Calculated properties

We ran r²SCAN+D3(BJ) on Ni2CuTe2S4 (Cm) and found that its density of states within about 0.4 eV of the Fermi level is 0.525 states/eV per atom.
When scandium-site titanium (next to 2 As, 3 Sb and 1 Te) in Sc4Sb2AsTe (P2/m) (site fraction 1/16) is calculated with r2SCAN meta-GGA, the density of states within about 0.4 eV of the Fermi level is 0.364 states/eV per atom, the spin polarisation near the Fermi level is 8.74 %, the net spin moment of the cell is 1.264 μB and the largest spin moment on one atom is 1.128 μB.
When ruthenium-site iridium in CaRuBN (P4/nmm) (12.5% Ir doping) is calculated with r2SCAN meta-GGA, the density of states within about 0.4 eV of the Fermi level is 0.457 states/eV per atom.
We ran vdW-DF-cx on Ni substituting for Cu in Pt7Cu (Fm-3m) (1 in 4) and found that its density of states within about 0.4 eV of the Fermi level is 1.285 states/eV per atom, its spin polarisation near the Fermi level is -8.70 % and its largest spin moment on one atom is 0.906 μB.